{"compound": "tetragonal Mo2AlRh", "space_group": "I4/mmm", "method": "GGA-PBEsol", "ρλ figure of merit for basal-plane transport [10⁻¹⁶ Ω m²]": 7.423, "product of resistivity and electron mean free path along the c direction [10⁻¹⁶ Ω m²]": 10.37}
{"compound": "orthorhombic InAuSb2", "space_group": "Cmmm", "method": "HSE06", "DOS within ~0.2 eV of E_F [states/eV per atom]": 0.435, "average electron speed at the Fermi level [10⁵ m/s]": 8.182}
{"compound": "C38-type manganese aluminum germanide", "system": "at 10 GPa", "lab value": "MnAlGe (Cu2Sb type, P4/nmm) at ambient pressure: ordered moment = 1.7 μB (for Mn, M(I) site)", "method": "HSE06", "DOS within ~0.2 eV of E_F [states/eV per atom]": 0.320, "spin polarization around the Fermi energy [%]": -43.25, "highest spin magnetic moment among all atomic sites [Bohr magnetons]": 3.518}
{"compound": "tetragonal ordered CdS0.25Se0.25Te0.5", "space_group": "P-42m", "method": "GGA-PBEsol", "cell volume per atom [A^3/atom]": 30.1}
{"compound": "monoclinic BaZnH2O2At2", "space_group": "Cm", "method": "PET-MAD-S 1.6+D3(BJ) (machine-learned potential)", "lowest q = 0 optical phonon frequency ν_opt (minus sign if imaginary) [cm^-1]": -64.53}
{"compound": "RbNaCdF6", "space_group": "P312", "method": "r²SCAN", "remark": "doubtful: a missing or small moment may come from starting with too little spin, or none", "heat of formation [eV/atom]": -2.03}
{"compound": "Cd5HgS4Te2", "space_group": "P1", "method": "r²SCAN", "calculated smallest direct gap [eV]": 0.692}
{"compound": "tetragonal SrHgIn2Ge", "space_group": "I4mm", "method": "r²SCAN", "remark": "without LO-TO splitting", "top zone-centre optical mode [cm^-1]": 185}